formula & system & functional & remark & result \\
\hline
gas-phase reaction MoOF4 + Si(OH)(NH2)3 → MoO(OSi(NH2)3)F3 + HF & second reactant: a molecular model of a silanol on nitride; surface modeled: silicon nitride & r2SCAN-D4//ωB97X-D3(BJ) (ωB97X-V for some structures) & not checked against measurements; the new group bends back onto the metal, which a surface may not allow & Δ_rH(298 K) -38.3 kJ/mol \\
the gas-phase reaction AlH(CH3)F → Al(CH2)F + H2 & - & ωB97M-V//PBE0-D3(BJ) & not checked against measurements; the program warned about an electronic state & Δ_rH(298 K) 310.9 kJ/mol \\
the gas-phase silylation TaCl5 + Si2H6 → Ta(SiH3)Cl4 + SiH3Cl & - & r2SCAN-D4//ωB97X-D3(BJ) & not checked against measurements & Δ_rH(298 K) 42.0 kJ/mol \\
gas-phase oxidative addition CoCp(CO) + SiH4 → CoH(SiH3)Cp(CO) & - & ωB97M-V//ωB97X-D3(BJ) & this method missed its lab check on transition metals' reaction enthalpies & Δ_rH(298 K) -61.6 kJ/mol; free enthalpy of reaction Δ_rG at 100 °C and 1 bar -1.3 kJ/mol; free enthalpy of reaction Δ_rG at 200 °C and 1 bar 14.8 kJ/mol; free enthalpy of reaction Δ_rG at 300 °C and 1 bar 30.7 kJ/mol; free enthalpy of reaction Δ_rG at 400 °C and 1 bar 46.5 kJ/mol \\
protonolysis reaction Al(CH3)2Cl + (CH3)2NNH2 → Al(CH3N(CH3)NH)(CH3)2 + HCl in the gas phase & - & PW6B95-D3(BJ)//ωB97X-D3(BJ) & - & Δ_rH(298 K) 66.1 kJ/mol \\
gas-phase reaction AlClF2 → AlF2 + Cl & - & RPBE//PBE0-D3(BJ) & not checked against measurements & Δ_rH(298 K) 444.6 kJ/mol \\
gas-phase reaction Zn(OMe)2 + HF → ZnF(OMe) + MeOH & - & r2SCAN-D4//PBE0-D3(BJ) & not checked against measurements & ΔH_rxn at 298 K -36.7 kJ/mol \\
gas-phase oxidative addition of NH3 to RhH(CO)3 to form RhH2(NH2)(CO)3 & - & PBE0-D3(BJ)//ωB97X-D3(BJ) & the same calculation in ωB97M-V missed its lab check on transition metals' reaction enthalpies & Δ_rH(298 K) 96.7 kJ/mol \\
gas-phase reaction Al(EtCp)(CH3)2 → Al(cyclo[C(CH2)CHCHCHCH])(CH3)2 + CH3 & - & ωB97M(2)//PBE0-D3(BJ) & not checked against measurements & Δ_rH(298 K) 322.3 kJ/mol \\
gas-phase reaction Sr(OtBu)2 → Sr(OH)(OtBu) + Me2C=CH2 & - & r2SCAN-D4//PBE0-D3(BJ) & not checked against measurements & ΔH_rxn at 298 K 66.4 kJ/mol \\
the gas-phase reaction HfCpCl3 + cyclo[OSiH2OSiH2OSiH2OSiH2] → Hf(OSiH2OSiH2OSiH2OSiH2Cl)CpCl2 & second reactant: a molecular model of a siloxane ring of four Si; surface modeled: silica & ωB97M-V//ωB97X-D3(BJ) & not checked against measurements & Δ_rH(298 K) -2.7 kJ/mol; free enthalpy of reaction Δ_rG at 100 °C and 1 bar 69.8 kJ/mol; free enthalpy of reaction Δ_rG at 200 °C and 1 bar 90.3 kJ/mol; free enthalpy of reaction Δ_rG at 300 °C and 1 bar 110.7 kJ/mol; free enthalpy of reaction Δ_rG at 400 °C and 1 bar 131.1 kJ/mol \\
gas-phase reaction Al(N(CH3)2)2Cl → Al(N(CH3)2)(CH3N)Cl + CH3 & - & r2SCAN+rVV10//PBE0-D3(BJ) & not checked against measurements & Δ_rH(298 K) 329.1 kJ/mol \\